Crystal; Space group; Theory; Remark; Net magnetic moment [μB/atom]
Ti6Cu2Ag; I4/mmm; r2SCAN+rVV10; -; 0.00
KGaAsH; P3m1; r2SCAN; -; 0.00
KBiTi2O6; P1; r2SCAN; -; 0.00
PuB6; Pm-3m; r2SCAN; -; 0.00
TlSe-type thallium monosulfide; -; r2SCAN; -; 0.00
potassium trifluorostannate(II); R3c; r2SCAN; -; 0.00
Swarts reagent; Ama2; r2SCAN+D4; -; 0.00
Cs4HgTe2; P3m1; r2SCAN+rVV10; -; 0.00
Rb6W2MoO12; Fddd; r2SCAN; -; 0.00
MgPd4Al2Si; P4/mmm; r2SCAN; -; 0.00
Nd2Mg3O2Br8; P-3m1; r2SCAN; 4f moments left out; 0.00
CaMgTi2O6; R3; PBE0; -; 0.00
SrZn2Ge2O7; Cmcm; r2SCAN; -; 0.00
Li5Nb5W3O24; R3; r2SCAN; -; 0.00
NaPb6S7; R-3; r2SCAN; -; 0.00
lanthanum gallium oxide; I4/mcm; r2SCAN; -; 0.00